Computed values

Task: estimate the PBEsol ΔSCF on r2SCAN+rVV10 geometries result for a surface Ru atom (bonded to H and 9 Ru, and to C and Mo of the adsorbate; 1.1 Å below the adsorbate-free surface's top heavy atom) beside intact adsorbed Mo(C6H6)2 on (0001) face of ruthenium with 25% of its hcp hollows filled by oxygen in a 2×2 superstructure (coverage 0.99 per nm²) (remark: its lab check passed, but had no case like this; partly dissociated, with a bond stretched by over 18%; at best metastable, as a reacted form is lower; a bond of the surface opens).
Answer: Ru 3d5/2 binding energy (referenced to the Fermi level, calibrated to one measured line) 279.77 eV and Ru 3d5/2 core-level shift with respect to the substrate line -0.23 eV